Calculations on the reaction H(g) + Br* → HBr(g) (abstraction by a radical) at a surface Si atom on Br-covered Si(111) (1.15 nm² cell) with r²SCAN+rVV10 (remark: not checked against measurements) yield an E_ads before reaction (negative = bound) of -0.44 eV, a net reaction energy including product desorption, from separated reactants to separated products of -0.42 eV, a reaction energy to the adsorbed product state, referenced to the separated reactants, before desorption of -0.72 eV and a desorption energy of the gaseous product of 0.30 eV.
With HSE06-D3(BJ)//r²SCAN+rVV10, we obtain for the etch step (*O)SiF3 + H2S(g) → *OH + SiF3(SH)(g) (H2S breaking the last Si-O back bond; once the site has reacted with 1 HF) on geminal-silanol-terminated α-quartz SiO2(0001) (9.7 OH nm⁻²) (1.44 nm² slab model) (remark: not checked against measurements) an adsorption energy E_ads before reaction (negative = exothermic) of -0.45 eV, a reaction energy ΔEr (free reactants → free products) of 0.58 eV, an E(adsorbed products) − E(separated reactants) of 0.20 eV and a desorption energy of the gas-phase product of 0.38 eV.
Calculations on the reaction Si3H8(g) + H* → SiH3* + Si2H6(g) (exchange with a surface group; the molecule's Si atom gives one of its own H atoms to the leaving group, and takes the surface's) at a surface Ge atom next to Ge on H-covered Si(001)-2×1 (2.36 nm² cell) with rev-vdW-DF2//r²SCAN+rVV10 (remark: not checked against measurements) yield an E_ads before reaction (negative = bound) of -0.44 eV, a net reaction energy including product desorption, from separated reactants to separated products of -0.38 eV, a reaction energy to the adsorbed product state, referenced to the separated reactants, before desorption of -0.62 eV and a desorption energy of the gaseous product of 0.24 eV.
Calculations on the etch step *AlF + HF(g) → *AlF-F + H (on 1 N) (HF splitting its H-F bond) on AlN(0001), with three F for every four top Al atoms (site with one N having initial d(N–Al) = 1.91, 1.91, 1.91, 1.91 Å, cell area 1.00 nm²) with r²SCAN+rVV10 (remark: not checked against measurements; the polar slab has an unscreened field) yield an adsorption energy E_ads before reaction (negative = exothermic) of -1.56 eV and a reaction energy ΔEr (product relative to isolated reactants) of -1.14 eV.
With rev-vdW-DF2//r²SCAN+rVV10, we obtain for the reaction N-H* + Hf(NMe2)4 → N-Hf(NMe2)3* + HNMe2 (first ligand exchange) on β-Si3N4(0001), surface coverage 6.0 NH2 nm⁻² and 6.0 NH nm⁻² (lateral cell area of 1.50 nm²) (remark: not checked against measurements) an E_ads before reaction (negative = bound) of -0.75 eV, a net reaction energy including product desorption, from separated reactants to separated products of -0.46 eV, a reaction energy to the adsorbed product state, referenced to the separated reactants, before desorption of -0.48 eV and a desorption energy of the gaseous product of 0.02 eV.
With ωB97M-V//r²SCAN+rVV10, we obtain for the ligand transfer F* + BCl3 → Cl* + BFCl2, which hands Cl to a top Hf atom (originally bonded to 5 F and 3 O) on m-HfO2(-111) fluorinated to 18.3 F per nm² (A = 1.31 nm² per surface cell) (remark: not checked against measurements; the starting site has a lower form; the surface is metastable, as it has a lower form) an E_ads before reaction (negative = bound) of -0.48 eV and an energy of the separated products relative to the separated reactants, in the most stable surface configuration found of -0.23 eV.
With r²SCAN+rVV10, we obtain for the reaction Ge-H* + WF6 → Ge-WF5* + HF (ligand exchange on a hydrogen-ended surface) on Ge(100)-(2×1), with one H on each dimer atom (1.28 nm² cell) (remark: not checked against measurements) an E_ads before reaction (negative = bound) of -0.35 eV, a net reaction energy including product desorption, from separated reactants to separated products of 0.86 eV, a reaction energy to the adsorbed product state, referenced to the separated reactants, before desorption of 0.61 eV and a desorption energy of the gaseous product of 0.25 eV.